{"formula": "thallium bismuth sulfide (TlBiS2)", "sg": "R-3m", "xc": "optB86b-vdW", "computed Eg^dir [eV]": 0.38, "experiment": "band gap 0.4 eV"}